According to PBEsol at r2SCAN's lattice, the Ga_Al-B_Al complex in wurtzite aluminum nitride (P6₃mc, No. 186) (charge state +1, C1 symmetry) has an average distance between the defect B atom and 3 neighboring N atoms of 1.527 angstrom.